Simulation summary

Formula  Symmetry  Case  Method  Remark  Result
polar Pca2₁ Hf0.25Zr0.75O2 containing Mg on 6.25% of cation sites together with compensating O-site vacancies on 3.12% of O sites  -  stress-free, one quasi-random Zr23Hf7Mg2O62 cell  LDA  -  mean static dielectric constant at fixed strain 24.7; ε_11^S (static, a = long axis) 20.5; strain-clamped static dielectric constant ε_bb 25.1; static dielectric constant along the polar c axis at fixed strain 28.4
Si(100)-(2×1):F with F–Si–Si–F dimers  -  I atom (in H2ISi; bonded to Si) of reacted SiH2I2 (split into FH2ISi (with F from the slab, with no bond to the surface) and I (on Si)), coverage 0.85 per nm²  r2SCAN ΔSCF on r2SCAN+rVV10 geometries  its lab check passed, but had no case like this; other products may be lower  I 3d5/2 core-level binding energy (CLBE, from the surface's pre-adsorption vacuum level, aligned to one measured peak) 626.01 eV
4H-carborundum  -  substitutional Mg impurity at the Si site adjacent to a substitutional vanadium impurity at the Si site, 4H polytype, charge -2, spin 1/2, on the quasi-cubic site of Si and the quasi-cubic site of Si, about C1 symmetry  PBEsol on HSE06 geometries  -  total net spin on carbon atoms -0.01 electrons; total net spin on magnesium atoms 0.00 electrons; total net spin on silicon atoms 0.11 electrons; total net spin on vanadium atoms 0.91 electrons
Al7BN8  Cm  interstitial C atom, an ordered alloy  r2SCAN with HSE06 band edges  a lower state may be missing; the host's gap may be too narrow  (+1/+2) charge transition level above the VBM 2.45 eV; (+1/+2) charge transition level below the CBM 2.64 eV; (0/+1) charge transition level above the VBM 2.76 eV; (0/+1) charge transition level below the CBM 2.33 eV
single nitrogen atom adsorbed on the clean α-Al2O3(1-102) surface  -  coverage 0.82 per nm²  r2SCAN+rVV10  -  shortest bond from adsorbate N to surface Al 1.91 angstrom; shortest bond from adsorbate N to surface O 1.47 angstrom
amorphous oxide with a metal composition of In:Ga:Zn = 2:1:3  -  O atom (of those within 4 Å) whose 1s level changes most at an O vacancy holding one H (charge +1)  HSE06 ΔSCF on r2SCAN geometries  not checked against measurements; a learned potential made the glass; some sites include a lasting rearrangement of the glass  O 1s XPS BE shift variability between sites (1 SD, n = 21) 0.40 eV
nickel monoaluminide  Pm-3m  Cr solute, rich limits set by the pure elements or spontaneous vacancies, ignoring other compounds  r2SCAN  this method missed its lab check; this route is in doubt  equilibrium activation energy for diffusion by the Ni vacancy mechanism, relative to its most stable site (Ni-rich limit) 5.15 eV; equilibrium activation energy Q for diffusion via Ni vacancies in the Al-rich limit, measured from its lowest-energy site 2.79 eV
TiCpCl3 adsorbed on Si-terminated C54-TiSi2(111) precovered with 3.3 (Cp) per nm²  -  1.82 nm² cell  r2SCAN+rVV10//rev-vdW-DF2  the same calculation in rev-vdW-DF2 missed its lab check on clean surfaces  adsorption energy, with more negative values meaning stronger binding -0.66 eV